DFT results

r2SCAN run on RhIrO4 (Cmmm), (100) surface, 12.8 Å film finished: computed bandgap = 0.00 eV